DFT results

| compound | symmetry | lab value | functional | formation energy [eV/atom] |
|---|---|---|---|---|
| Hg2Cd | P6_222 | - | DFT (r2SCAN) | 0.0 |
| NaSbTe2 | R-3m | - | DFT (r2SCAN) | -0.5 |
| SbPSe3 | P3 | - | DFT (r2SCAN) | -0.1 |
| CaIr2P2 | P3_221 | - | r2SCAN+rVV10 | -1.0 |
| NaAsS2 | Pm | - | r2SCAN+rVV10 | -0.7 |
| ZnSe6 | C2 | - | r2SCAN+rVV10 | -0.2 |
| Cs2BaHg2F4 | C2/m | - | r2SCAN+rVV10 | -2.5 |
| stannite-type Ag2ZnGeS4 | - | Ag2ZnGeS4 (phase not stated): formation enthalpy = -448.9 kJ/mol (298.15 K, from equilibrium with GeS, Ge and ZnS, extrapolated from about 500 K, EMF of galvanic cells) | DFT (r2SCAN) | -0.5 |
| Bi2ScO4Br | P4/mmm | - | DFT (r2SCAN) | -2.1 |
| Ag2PbSnTe3 | Pnma | - | r2SCAN+rVV10 | -0.2 |
| Mg2Tl | P-62m | - | DFT (r2SCAN) | -0.1 |
| Re2Pt | Pnma | - | DFT (r2SCAN) | -0.2 |
| LiBF4 | I41/a | LiBF4 (P3121): formation enthalpy = -1838.4 kJ/mol, or -3.1756 eV/atom (298 K) | r2SCAN+rVV10 | -3.2 |
| Zr6CoSb2 | P-62m | - | DFT (r2SCAN) | -0.6 |
| MgHfNb2N4 | P-3m1 | - | DFT (r2SCAN) | -1.5 |
| TlIrCl6 | R-3m | - | rev-vdW-DF2 | -0.7 |